Crystal; Symmetry; Case; Functional; Remark; Formation energy E_f [eV]
NaAlP2S6; Fdd2; neutral S vacancy (site 2 of 3), 40-atom cell, from the pure elements; DFT-LDA; doubtful: it includes the strain energy of another functional's geometry; 1.84
In6N5As; Cm; neutral In vacancy (site 1 of 4), 36-atom cell, from the pure elements; r2SCAN+D4; -; 3.00